First-principles data

According to HSE06 hybrid DFT, technetium on the magnesium site in B1 magnesium oxide (charge state +1, S = 1, approximate D4h symmetry) has a net spin on all the Mg atoms of 0.01 electrons, a net spin on all the O atoms of 0.35 electrons and a net spin on all the Tc atoms of 1.64 electrons.